r2SCAN gives an O atom (bonded to 2 In, 1 Ga and 1 Zn; 2.84 Å from the defect) at an O vacancy (charge 0; the missing O was bonded to 2 Ga and 1 Zn; nearest metals Zn at 1.5 Å, Ga at 1.5 Å, Ga at 2.6 Å, In at 3.3 Å and In at 3.8 Å) in low-density a-InGaZnO4 model with ρ = 5.24 g·cm⁻³ (remark: such values missed their lab check; a learned potential made the glass; includes a lasting rearrangement of the glass) a ¹⁷O C_Q of -1.90 MHz and an electric-field-gradient (EFG) asymmetry η of 0.64.
DD-PBE0 on HSE06 geometries predicts that a pair made of an interstitial Cu atom and a B dopant on a Si site in α-quartz silica [P3221, no. 154] (charge +1, spin 1/2, about C1 symmetry, nucleus: Si with 4 O at 1.58 to 1.65 Å, 2.78 Å from the atom with the most spin) (remark: the isotropic part lacks core polarization) has an isotropic hyperfine interaction with the ²⁹Si nucleus of 2.55 MHz and an axial component b of the ²⁹Si hyperfine tensor (A∥ = a + 2b) of 0.53 MHz.
r²SCAN+rVV10 gives an O atom (bonded to C, and to 2 Ru of the surface) of intact adsorbed butanal on bare Ru(0001) (coverage 0.99 per nm²) a bonded O–C distance of 1.35 Å, a shortest adsorbate–surface O–Ru distance of 2.12 Å, a length of the longest bond from oxygen to surface ruthenium of 2.28 Å and a height relative to the topmost heavy atom of the surface before adsorption of 1.8 Å.
HSE06 predicts that an Al dopant on a Hf site in hafnium oxide [Pca21, no. 29] (charge +1, spin 1, about C1 symmetry, nucleus: O with 3 Hf at 2.02 to 2.20 Å, 2.65 Å from the atom with the most spin) (remark: a lower, rearranged state exists; the electron may be partly the host's own) has an a_iso(¹⁷O) of -4.42 MHz, an electron–nuclear dipolar coupling constant T for ¹⁷O (A∥ = A_iso + 2T) of -4.88 MHz, a ¹⁷O quadrupole coupling constant of 1.92 MHz, an EFG asymmetry (Vxx − Vyy)/Vzz of 0.51, a net spin within the atom's Voronoi cell of 0.055 electrons and a PAW-sphere s spin population of the atom of 0.002 electrons.